Computed values

We ran r2SCAN+rVV10 with HSE06 band edges on FeAs2(010) covered by Ti3Al(20-21) (remark: this method failed a lab check: a barrier's change between two metals on one substrate) and found that its n-type Schottky barrier height is 0.349 eV and its p-type Schottky barrier height is 0.975 eV.
We ran r2SCAN+rVV10 on a MnO(100)/Si(100) junction and found that its d_min (film–substrate) is 1.70 Å and its interface dipole is -1.35 eV.